DFT results

With r²SCAN, we obtain for Zr4GeSi [P4/mcc] a calculated density of 6.53 g/cc, an energy above the lowest-energy combination of other phases of 0 meV atom⁻¹, an atomisation energy per atom of 6.03 eV per atom and a D(E<sub>F</sub>) of 0.46 per eV per atom.